First-principles data

Task: estimate the transition-state theory on r2SCAN+rVV10 result for the reaction MoO2Cl2 → MoOCl2* + O* at a full inhibitor layer of 3-hexyne (bound by hexyne → C6H9* + ½ H2; 3.2 per nm²) on bare Ru(0001) (1.57 nm² cell, gas at 10 Pa) (remark: not checked against measurements; from a constrained structure, not a true saddle; the inhibitors move aside, over an unknown barrier; the product can fall back, so it assumes a further step that takes 1 s; the top may be a constrained point on the way into the layer; with estimated vibrations).
Answer: log10 of the net rate per site in s⁻¹, ignoring competing reactions (250 °C) -5.4, log10 of the net rate per site in s⁻¹, ignoring competing reactions (400 °C) -7.2 and log10 of the net rate per site in s⁻¹, ignoring competing reactions (550 °C) -8.3

Q: What does r2SCAN give for a carbon interstitial defect in columbium in Im-3m (most stable site, C next to 6 Nb)?
A: The vibrational energy ħω of C in the fixed host (lowest of three modes) is 63 meV, the vibrational energy ħω of C in the fixed host (middle of three modes) is 63 meV and the vibrational energy ħω of C in the fixed host (highest of three modes) is 91 meV.

Task: estimate the B3LYP-D4/C-PCM result for the first transition state in the aqueous cleavage of the In-As bond of In(OH)2(H2O)-AsH2 (a cluster model of InAs) by acid hydrolysis with H3O⁺ (3 further explicit waters, etchant at 1 mol/L, hydrolysis; at this point: 3 H transfers).
Answer: In-As distance (bond to the leaving group) 2.573 Å and magnitude of the imaginary frequency 989 cm-1

Q: What does LC-ωPBE-D3(BJ)/SMD//B3LYP-D4 with no outer waters give for [Ga(NH3)2(H2O)4]³⁺ + NH3 ⇌ [Ga(NH3)3(H2O)3]³⁺ + H2O in water (remark: the same calculation in ωB97M-V/SMD missed its lab check; the method's mean absolute error on like measurements is 8.8 log units)?
A: The log10 of the binding constant at 25 °C is 7.1.

Q: What does optB88-vdW//rev-vdW-DF2 give for the surface reaction AlH(CH3)2Cl* → Al(CH3)2Cl* + H* on the Al-terminated γ-TiAl(110) surface (remark: the same calculation in rev-vdW-DF2 missed its lab check; a bond is so stretched that an adsorbate may be little more than its pieces; the saddle has no imaginary mode on a rigid slab)?
A: The activation barrier from the adsorbed reactant is 0.00 eV.

Task: estimate the r2SCAN+rVV10 result for adsorbed BCl3 on bare Cu(111) (coverage 1.14 per nm², intact) (remark: this method missed its lab check).
Answer: adsorption energy (negative if bound) -0.73 eV

Q: What does r2SCAN on PBEsol geometries give for amorphous Pd2Si (melt-quenched) (remark: a learned potential made the glass)?
A: The density of states at the Fermi level is 0.29 states/(eV atom) and the energy above the P-62m crystal is 0.141 eV/atom.

Q: What does r2SCAN give for the C interstitial near the SiO2/4H-SiC(1-100) interface (5.7 Å into the amorphous SiO2 from interface 1, bonded to 1 O + 1 Si at charge +2, bonded to 1 O + 2 Si at charge -2) (remark: one site in one model; shallow levels aren't counted; includes a wider rearrangement of the stack)?
A: The stable charge with the Fermi level at the VBM of 4H-SiC is 1 e and the stable charge with the Fermi level at the CBM of 4H-SiC is 0.00 e.

Q: What does HSE06 on r2SCAN geometries give for an O atom (bonded to 3 Ga; 3.17 Å from the defect) at interstitial H (charge -1; as a hydroxyl; nearest metals Ga at 2.5 Å, Ga at 2.5 Å, Ga at 2.6 Å, Ga at 2.7 Å and Ga at 2.7 Å) in amorphous Ga2O3 (remark: such values missed their lab check; a learned potential made the glass; metals trap two of the electrons, and in HSE06 such forms are almost never as stable as charge +1; includes a lasting rearrangement of the glass)?
A: The quadrupole coupling C_Q of ¹⁷O is 5.91 MHz.

Q: What does r2SCAN give for Nb solute at the Σ11 (113)/[1-10] symmetrical tilt grain boundary of bcc Mo (substituting on the most compressed Mo site, one solute atom per 0.99 nm²) (remark: this method missed its lab check)?
A: The segregation energy from a substitutional site in bulk Mo (negative if bound) is 0.42 eV.

Q: What does r2SCAN-D4/SMD//B3LYP-D4 give for the aqueous cleavage of the Si-O bond of SiF3-OSi(CH3)3 (a cluster model of a silylated oxide or low-k film) by water (helped by H3PO4) (3 further explicit waters, etchant at 1 mol/L, associative path) (remark: this method missed its lab check; the change with temperature is unreliable)?
A: The log10 of the Eyring rate per bond in s⁻¹ (80 °C, 1 mol/L of etchant) is 3.1 and the log10 of the Eyring rate per bond in s⁻¹ (160 °C, 1 mol/L of etchant) is 2.9.

Task: estimate the PBEsol ΔSCF on r2SCAN+rVV10 geometries result for a surface Si atom (bonded to 4 Ni and Si, and to O of the adsorbate; 0.2 Å above the adsorbate-free surface's top heavy atom) beside intact adsorbed OH on clean NiSi(010) (Pnma setting, b the shortest axis) (coverage 0.89 per nm²) (remark: its lab check passed, but had no case like this; the thin slab distorts; the surface is metastable, as it has a lower form).
Answer: core-level Si 2p3/2 binding energy (from the Fermi level, calibrated to one measured line) 99.97 eV and core-level Si 2p3/2 binding-energy shift (relative to the substrate's own line) 0.20 eV

Q: What does transition-state theory with Eckart tunneling on r2SCAN-D4//ωB97X-D3(BJ) give for the reaction of Al(CH3)3 with HI to form Al(CH3)2I and CH4 in the gas phase (remark: the same calculation in ωB97M-V missed its lab check on rates)?
A: The log10 of the rate constant in cm³ molecule⁻¹ s⁻¹ (100 °C, high-pressure limit) is -11.6, the log10 of the rate constant in cm³ molecule⁻¹ s⁻¹ (200 °C, high-pressure limit) is -11.8, the log10 of the rate constant in cm³ molecule⁻¹ s⁻¹ (300 °C, high-pressure limit) is -12.0 and the log10 of the rate constant in cm³ molecule⁻¹ s⁻¹ (400 °C, high-pressure limit) is -12.0.

Q: What does ωB97X-D3(BJ) give for gaseous NbO(OH)2⁺ (singlet, cation of: dihydroxooxoniobium)?
A: The zero-point energy is 0.817 eV, the lowest harmonic wavenumber is 178 cm-1 and the highest harmonic wavenumber is 3850 cm-1.

Task: estimate the r2SCAN result for an interstitial N2 molecule in amorphous In-Ga oxide (In:Ga = 1:5) (at a site beside a void where it rests at charge 0 as an N2 molecule, with N bonded to no metal, and N bonded to no metal, Fermi level at the conduction band minimum, against N2 gas) (remark: a learned potential made the glass; not checked against measurements; without dispersion; one site in one model).
Answer: formation energy (charge 0) 1.16 eV

Q: What does rev-vdW-DF2 give for the formation of Al(N(CH3)2)3Cl* and ScCl2* from Al(N(CH3)2)3* and ScCl3* on the Al/Sc termination of Al3Sc(111) (remark: this method puts whole depositions too far uphill)?
A: The reaction energy (each species adsorbed separately) is 0.64 eV.

Task: estimate the r2SCAN result for an O atom (neighbours Ga at 1.93 Å (which has 4 O), In at 2.02 Å (5 O), In at 2.09 Å (5 O); 2.4 Å from the defect) at an O vacancy holding two H (charge 0; as two H on metals; the missing O was bonded to 2 In, 1 Ga and 1 Zn; nearest metals Ga at 2.2 Å, Zn at 2.2 Å, In at 2.2 Å, In at 2.3 Å and In at 3.6 Å) in amorphous In-Ga-Zn oxide (In:Ga:Zn = 10:1:1) (remark: such values missed their lab check; a learned potential made the glass).
Answer: quadrupole coupling C_Q of ¹⁷O 6.25 MHz and field-gradient asymmetry η 0.28

Task: estimate the ωB97M-V//ωB97X-D3(BJ) result for the gas-phase dissociative ionization e⁻ + Sn(OH)(acac) → Sn(acac) + OH⁺ + 2 e⁻ (acac: acetylacetonato) (remark: not checked against measurements).
Answer: thermochemical threshold energy at 0 K 17.06 eV

Q: What does rev-vdW-DF2 give for the reaction CH3N(CH)CHCN(CH2)CH3* + O* → CH3N(C)CHCN(CH2)CH3* + OH* on Co(0001) (remark: close to its periodic image, so may depend on the cell's size)?
A: The C-H distance in the transition state (breaking bond) is 1.37 Å, the H-O distance in the transition state (forming bond) is 1.30 Å, the magnitude of the transition state's imaginary frequency (rigid slab) is 1459 cm-1, the net Bader charge on the adsorbate in the transition state is -1.80 e and the zero-point correction to the forward barrier is -0.13 eV.

Task: estimate the LDA on r2SCAN+rVV10 geometries result for a substrate-free ZrO2 film 6 cation layers thick, cut parallel to the (100) plane of the antipolar Pbca crystal (indexed on a 10.1 × 5.3 × 5.1 Å cell, with 1 NH3 taken up on each face per 27 Å² cell) (remark: not checked against measurements; sensitive to the arrangement of H).
Answer: magnitude of the difference between its faces' vacuum levels 0.01 eV

Task: estimate the ωB97M-V/SMD//B3LYP-D4 with 12 explicit outer waters and a learned potential's vibrations result for the aqueous conversion of [B(C6H5O2)(OH)2] (trigonal planar, singlet, ligand bound by 1 phenolic O, protonated at phenolic O) to [B(C6H4O2)(OH)] (trigonal planar, singlet, ligand bound by 2 phenolic O) (balanced by liquid water; ligand, in any protonation state: catecholate) (remark: not checked against measurements; unsure by about 10 kJ/mol).
Answer: standard Gibbs energy change at 25 °C 29.0 kJ/mol

Task: estimate the B2GP-PLYP-D3(BJ)//ωB97X-D3(BJ) result for the gas-phase dissociation ZnMe(nPr) → Zn(nPr) + CH3 (remark: not checked against measurements).
Answer: bond dissociation energy at 0 K 2.99 eV

Q: What does ωB97M-V//PBE0-D3(BJ) give for the gas-phase reaction BH2N(C(CH3)(NCH(CH3)2))(CH(CH3)2) → CH3CH(CH3)NC(CH3)NC(CH3)CH3 + BH3 (remark: not checked against measurements)?
A: The reaction enthalpy at 298 K is 235.0 kJ/mol.

Q: What does r2SCAN+rVV10 give for cubic rocksalt (B1) AlN doped with zirconium on 6.25% of the cation sites, charge-balanced by vacancies on 2.08% of the cation sites (stress-free, one quasi-random Al44Zr3N48 cell)?
A: The volume per cation site is 17.06 Å³.